First-principles data

At the r2SCAN ΔSCF level, the vacancy–Sn complex (V_O–Sn_Hf) in baddeleyite-type hafnium dioxide (charge -2, on the O site with 3 Hf at 2.04 to 2.14 Å, atom: Sn with 4 O at 2.16 to 2.60 Å, part of the defect) (remark: such values missed their lab check, which had only other elements) shows a core-level Sn 3d binding-energy shift (relative to Sn on Hf's site at charge 0) of -3.01 eV, an initial-state part of the Sn 3d shift (relative to Sn on Hf's site at charge 0) of -2.38 eV and a final-state (screening) part of the Sn 3d shift (relative to Sn on Hf's site at charge 0) of -0.63 eV.

At the PBEsol ΔSCF on r2SCAN geometries level, the vacancy–Sn complex (V_As–Sn_Ga) in cubic gallium monoarsenide (charge +2, atom: Sn with 3 As at 2.69 to 2.70 Å, part of the defect) (remark: such values missed their lab check, which had only other elements; one k-point can split like atoms by about 0.3 eV) shows a core-level Sn 3d binding-energy shift (relative to Sn on Ga's site at charge +1) of -0.32 eV.

At the PBEsol ΔSCF on r2SCAN geometries level, Sn on In's site next to a vacancy of In in CuAu-I ordered InGaAs2 (space group P-4m2) (In and Ga in alternate (001) planes (the real alloy is mostly random), charge -2, atom: Sn with 4 As at 2.61 to 2.65 Å, part of the defect) (remark: such values missed their lab check, which had only other elements; one k-point can split like atoms by about 0.3 eV) shows a core-level Sn 3d binding-energy shift (relative to Sn on In's site at charge +1) of -0.72 eV.

According to HSE06 ΔSCF on r2SCAN geometries, the Sn–F complex (Sn_Ga–F_O) in β-gallia (charge 0, on the O site with 3 Ga at 1.84 to 1.94 Å and the Ga site with 6 O at 1.94 to 2.07 Å, atom: Sn with 5 O at 2.12 to 2.37 Å and 1 F at 2.70 Å, part of the defect) (remark: such values missed their lab check, which had only other elements) has a core-level Sn 3d binding-energy shift (relative to Sn on Ga's site at charge +1) of -1.76 eV.